First-principles data

atomic H adsorbed on Al/Sc-terminated Al3Sc(111) precovered with 10.3 H per nm², lateral cell area: 1.16 nm²
functional: rev-vdW-DF2
d(H_ads–Al_surf), shortest: 1.89 Å
d(H_ads–Sc_surf), shortest: 2.06 Å

B2H6/a-Al2O3 (7.2 F nm⁻²), coverage 0.90 × 10¹⁴ cm⁻², molecular state
functional: r2SCAN+rVV10
remark: one small patch, and a learned potential made the glass; the surface is metastable, as it has a lower form
length of the shortest adsorbate-to-surface H-Al bond: 1.99 Å
largest Δd(B-H) on adsorption: 0.034 Å